We ran r²SCAN+rVV10 on the reaction O-H* + MoO2Cl2 → O-MoO2Cl* + HCl at a full inhibitor layer of bis(dimethylamino)dimethylsilane (bound by SiMe2(NMe2)2 + H* → SiC4H12N* + C2H7N; 2.0 per nm²), less one molecule per cell, on β-Si₃N₄(0001) with 6.0 OH/nm² and 6.0 NH/nm² (surface cell area 1.50 nm²) (remark: the slab has a lower form) and found that its Bader charge of the reacting O atom at the transition state is -1.39 e, its Bader charge of the reacting H atom at the transition state is 0.51 e, its Bader charge of the reacting Mo atom at the transition state is 2.56 e and its Bader charge of the reacting Cl atom at the transition state is -0.58 e.
When Mn at the La position in hexagonal La₂O₃ (P-3m1) (lowest-energy configuration for each charge state) is calculated with HSE (remark: not checked against measurements), the transition level above valence band (+2/0) is 1.46 eV, the pressure coefficient of the transition level's height above the valence band (+2/0) is -28 meV/GPa and the pressure coefficient of the transition level's depth below the conduction band (+2/0) is 33 meV/GPa.
When Sb substituting for Si at the coincidence interface of tetragonal WSi2(110) with Si-terminated 3C-SiC(111) (area per solute 0.71 nm², supercell with 4:9 surface cells, rotation angle 0.2°, in-plane strains in SiC of -1.7% and -2.5%) is calculated with RPBE (remark: not checked against measurements; an idealized interface, with no sites tried inside the SiC), the segregation energy from a substitutional site in bulk WSi2 (negative if bound) (most stable site) is -1.55 eV.
We ran r²SCAN+rVV10 on a single Mo adatom on W(110) with 0.25 ML Bi substituted into the top layer (remark: this method missed its lab check on metal adatoms; the added element's arrangement is assumed; one such structure, met by chance) and found that its adsorption energy from the free atom, once it has entered or rearranged the surface is -7.641 eV.
We ran transition-state theory on r²SCAN+rVV10 on aniline adsorbed on bare (111) face of copper (surface cell area 0.88 nm²) and found that its Arrhenius activation energy of molecular desorption (250 °C) is 1.08 eV, its log10 of the prefactor of molecular desorption in s⁻¹ (250 °C) is 17.2, its log10 of the rate constant of molecular desorption in s⁻¹ (150 °C) is 4.3, its log10 of the rate constant of molecular desorption in s⁻¹ (250 °C) is 6.8, its log10 of the rate constant of molecular desorption in s⁻¹ (350 °C) is 8.4 and its log10 of the rate constant of molecular desorption in s⁻¹ (450 °C) is 9.6.
When the band of the bend of SiH bonded to Cl and two Si (the higher in wavenumber of 2 such; one mode per cell) at the reacting site before the step Cl* + H* → HCl(g) (with both atoms from the first of two neighbouring top atoms that aren't dimerised (SiH-Cl and SiH-H); each site atom also has an outer H) on Si (001) (2×1 phase, H-capped elsewhere) (2.4 nm² surface cell) is calculated with GGA-PBEsol (remark: not checked against measurements), the infrared intensity (per cell, field normal to the surface) is 16 km/mol.
When the reaction SiH2Cl* → SiHCl* + H* on Ru/Si-terminated CsCl-type RuSi(110) is calculated with harmonic transition-state theory on rev-vdW-DF2 (remark: this method missed its lab check on barriers), the log10 of the forward rate constant in s⁻¹ (200 °C) is 8.7, the log10 of the forward rate constant in s⁻¹ (300 °C) is 9.6, the log10 of the forward rate constant in s⁻¹ (400 °C) is 10.2 and the log10 of the backward rate constant in s⁻¹ (300 °C, per site at unit coverages) is 10.7.
When gaseous Ir(EtCp)(cod) (name: (1,5-cyclooctadiene)(ethylcyclopentadienyl)iridium) is calculated with B2GP-PLYP-D3(BJ)//ωB97X-D3(BJ) (remark: not checked against measurements), the vertical ionization energy is 7.02 eV and the adiabatic ionization energy is 6.63 eV.
When MoCl5 adsorbed on a full inhibitor layer of phenol (bound by phenol → C6H5O* + ½ H2; 2.6 per nm²) on bare Mo(110) (1.54 nm² cell) is calculated with r²SCAN+rVV10 (remark: not checked against measurements; the adsorbed precursor is ionized, so this holds only at about one per cell), the molecular adsorption energy (negative if bound) is -1.66 eV.
We ran HSE on O-vacancy defect near the interface of an amorphous Al₂O₃ film on amorphous In₃GaZn₂O₈ (2.6 Å deep in a-In₃GaZn₂O₈, measured from interface 1) (remark: one site in one model; a metastable level; the glass itself may hold the carrier; the defect moves or rebonds away from this site; a lower structure may be missing; this method missed its lab check) and found that its transition level above valence band of amorphous In3GaZn2O8 (+2/+1) is 2.20 eV.
We ran RPBE//rev-vdW-DF2 on atomic Rh adsorbed on Rh(111) precovered with 23.8 B per nm² (1.01 nm² cell) (remark: the same calculation in rev-vdW-DF2 missed its lab check on clean surfaces; the surface itself rearranges; the layer rearranges into a lower form than its reference; an adsorbed state may be short-lived; the layer has a lower arrangement that the search missed) and found that its formation energy (against Rh(s)) is -0.38 eV and its change in adsorption energy from the clean surface (positive if weaker) is -1.74 eV.
When V_O near the Al₂O₃/GaN(0001) interface (a-Al₂O₃ on Ga-face GaN(0001), interface 1, 0.8 Å into the a-Al₂O₃, 2 Al + 1 Ga neighbours) is calculated with HSE (remark: one site in one model; a lower structure may be missing; this method missed its lab check), the effective correlation energy U (charge +1) is -0.46 eV.